First-principles data

We ran mTASK on neutral interstitial potassium in K2Rb2OBr2 in I4/mmm, no. 139 (calculated in a cell of 35 atoms) and found that its largest local magnetic moment (spin contribution) is 0.013 μB.
We ran DFT (r2SCAN) on Mo substituting for Ag in Ag2CO3 in P21/m (1 in 12) (remark: doubtful) and found that its largest local magnetic moment (spin contribution) is 2.409 μB.